Simulation summary

compound	system	method	remark	quadrupole interaction constant C_Q of the ⁷¹Ga nucleus [MHz]
glassy InGaZnO4	Ga atom (bonded to 4 O; 3.03 Å from the defect) at interstitial H (charge -1; as H on metal; nearest metals In at 1.8 Å, In at 2.0 Å, Ga at 3.0 Å, Ga at 3.0 Å and In at 3.1 Å)	LAK on r2SCAN geometries	such values missed their lab check; a learned potential made the glass; usually not the lowest form at this charge; includes a lasting rearrangement of the glass	16.3